Computed values

According to PBE0, Al on Si's site next to Y on Zr's site in ZrSiO4 in I41/amd (remark: the host may rearrange around Al_Si–Y_Zr(+1)) has a (+/0) charge transition level above the VBM of 0.48 eV.
At the r2SCAN with HSE06 band edges level, Si on V's site in Sr2BiV3O11 in P-1 (site 2i at 0.37 0.58 0.24) (remark: further charges may be stable) shows an acceptor ionization energy (0/-) of 1.26 eV and a (0/-) charge transition level below the CBM of 2.79 eV.
At the r2SCAN+rVV10 with HSE06 band edges level, V(In) in indium aluminum antimonide In3AlSb4 in I-42m, no. 121 (site 2a at 0 0 0) shows a (+/3-) charge transition level above the VBM of 0.37 eV and a (+/3-) charge transition level below the CBM of 0.46 eV.
At the HSE06 level, the Al(Ga)-Ca(Ga) complex in β-Ga2O3 shows a (+/0) charge transition level above the VBM of 0.47 eV, a donor ionization energy (+/0) of 3.71 eV, an acceptor ionization energy (0/-) of 0.81 eV and a (0/-) charge transition level below the CBM of 3.37 eV.
According to HSE06, Na(i) in zinc indium gallium oxide ZnInGaO4 in R3m, no. 160 has a (+/0) charge transition level above the VBM of 3.01 eV and a donor ionization energy (+/0) of 0.03 eV.
According to r2SCAN with HSE06 band edges, Cr(Te) in Al1 O6 Te1 Y1 in P-31c, no. 163 (remark: further charges may be stable) has a (2-/3-) charge transition level above the VBM of 4.26 eV, a (2-/3-) charge transition level below the CBM of 1.38 eV, a (3-/4-) charge transition level above the VBM of 5.42 eV and a (3-/4-) charge transition level below the CBM of 0.21 eV.
According to HSE06, Sc on Hf's site next to Sr on Hf's site in HfO2 in Pca21 has an acceptor ionization energy (0/-) of 0.82 eV, a (0/-) charge transition level below the CBM of 5.26 eV, a (-/3-) charge transition level above the VBM of 1.62 eV and a (-/3-) charge transition level below the CBM of 4.47 eV.
At the r2SCAN+rVV10 with HSE06 band edges level, Cl on O's site in Ta6O13(TeO3)2 in P63/m (site 12i at 0.06 0.63 0.56) shows a (+/-) charge transition level above the VBM of 3.07 eV and a (+/-) charge transition level below the CBM of 1.26 eV.